Computed values

r²SCAN+rVV10 run on Cs4Cu3O4 [I4/mmm] finished: density = 4.93 g/cm³, energy above competing phases = 228 meV/atom, cohesive energy = 3.37 eV/atom